{"formula": "ordered Hg0.6Zn0.4S", "sg": "R3m", "xc": "HSE06", "formation energy per atom [eV/atom]": -0.48}